Within WC, CuPS$_{3}$ (C2/m, no. 12) (C2/m configuration, 43% heteroatomic pairs) (remark: doubtful: it includes the strain energy of another functional's geometry) is found to have a ΔE relative to the C2/m ordered structure (57% unlike pairs) of 171.8 meV atom⁻¹.